DFT results

Within HSE06 hybrid DFT, N on O's site in amorphous In-Ga-Zn oxide (In:Ga:Zn = 1:1:4) (at an O site originally bonded to Ga at 1.85 Å, Ga at 1.85 Å, Zn at 1.92 Å) (remark: a learned potential made the glass; not checked against measurements, and a related check on crystals missed; a single hole may be bound too weakly; one site in one model) is found to have an E_c − ε(+1/0) of 1.02 eV, an E_c − ε(0/-1) of 0.83 eV, an ε(+1/0) − E_v of 1.36 eV and an ε(0/-1) − E_v of 1.55 eV.
atomic N adsorbed on chlorinated monoclinic HfO2(-111), with 2.3 terminal Cl and 6.9 bridging Cl per nm² (surface concentration 0.76E14 cm-2) was studied in HSE06-D3//r2SCAN+rVV10 (remark: not checked against measurements; at best metastable, as a reacted form is lower in r2SCAN+rVV10), where its adsorption energy E_ads (negative = exothermic) equals -0.83 eV and its adsorption energy referenced to half a gas-phase N2 molecule equals 4.07 eV.
Within HSE06 on r2SCAN geometries, an In atom (bonded to 5 O and 1 H; to 5 O without the defect; 1.91 Å from the defect) at interstitial H (charge -1; as H on metal; nearest metals In at 1.8 Å, In at 1.9 Å, Zn at 3.1 Å, In at 3.3 Å and Ga at 3.3 Å) in amorphous In-Ga-Zn-O (In:Ga:Zn = 4:1:1) (remark: such values missed their lab check, which had only other elements; a learned potential made the glass; usually not the lowest form at this charge) is found to have a ¹¹⁵In nuclear quadrupole coupling constant (C_Q) of 180 MHz.
A Zn atom (bonded to 4 O at 1.93 to 2.08 Å) in amorphous In-Ga-Zn-O (In:Ga:Zn = 2:1:2) (quenched structure 3, no defects) was studied in r2SCAN with semicore states (remark: such values missed their lab check; a learned potential made the glass; the sign means little, as η is near 1), where its ⁶⁷Zn quadrupole coupling constant (C_Q) equals -26.8 MHz.
the perovskite compound SrTiO3 ((001) epi layer, fully strained to SrRuO3, sp. gr. C1c1) was studied in GGA-PBEsol (remark: not checked against measurements; its symmetry isn't settled), where its lowest zone-centre optical mode frequency (20-atom cell, LO–TO splitting neglected) equals 20 1/cm and its maximum zone-center optical frequency ω_max for the 20-atom cell excluding LO-TO splitting equals 821 1/cm.
gaseous InMe2(O2CH) (name: (formato)dimethylindium) was studied in ωB97X-D3(BJ), where its energy of zero-point vibrations equals 2.594 eV.
The reaction O-H* + Ru(PhEt)(Et-chd) → O-Ru(PhEt)(Et-chd·H)* (Ru(PhEt)(Et-chd) = (1-ethyl-1,4-cyclohexadiene)(ethylbenzene)ruthenium) on OH-terminated amorphous Ta2O5 (4.7 OH nm⁻²) (1.27 nm² supercell) was studied in r2SCAN+rVV10 (remark: not checked against measurements; a structure isn't fully relaxed; one patch of a glass that a learned potential made; the path runs on past a lower product; the slab has a lower form), where its energy change of reaction from isolated reactants to adsorbed products equals -1.06 eV.
Within r2SCAN + spin-orbit coupling + Boltzmann transport with a constant mean free path, ZrPtAl [P-62c] (r2SCAN structure) (remark: the same calculation in r2SCAN missed its lab check; so anisotropic that a polycrystal's value can lie far from the mean) is found to have a 295 K Hall concentration (unsigned, from the mean Hall coefficient) of 0.870 ×10²² cm⁻³ and a μ_H/λ at 295 K (mean free path λ in nm) of 2.03 cm²/Vs.
Within ωB97M-V/SMD//B3LYP-D4 with no outer waters, aqueous [Pt(OH)5(H2O)]⁻ (octahedral, singlet) is found to have an IAO-derived charge on the platinum atom of 1.73 e, an average OH ligand charge (IAO) of -0.58 e, an aqua ligand charge (IAO) of 0.19 e and a most positive IAO partial charge among the hydrogen atoms of 0.442 e.
gaseous AuO (name: gold monoxide) was studied in ωB97M-V//ωB97X-D3(BJ) (remark: not checked against measurements; unsure, as CCSD(T) disagrees; may be wrong, to judge by measurements), where its electron affinity E(optimized neutral) − E(optimized anion) equals 2.07 eV.
Within HSE06 on r2SCAN geometries, an O atom (bonded to 1 In and 3 Zn at 1.96 to 2.09 Å) in amorphous-phase InGaZnO4 (quenched structure 5, no defects) (remark: such values missed their lab check; a learned potential made the glass) is found to have a C_Q(¹⁷O) of -2.56 MHz.
A C atom (in C2H5; bonded to 2 H and C, and to 2 Mo of the surface) of reacted GaEt3 (split into C4H10Ga (on O) and C2H5 (on Mo)) on p(2×1)-O/Mo(110) (0.5 ML, threefold hollow) (areal coverage of 0.89 per square nanometer) was studied in RPBE ΔSCF on r2SCAN+rVV10 geometries (remark: its lab check passed, but had no case like this; other products may be lower), where its C 1s core-level binding energy relative to E_F (calibrated against one experimental peak) equals 283.66 eV.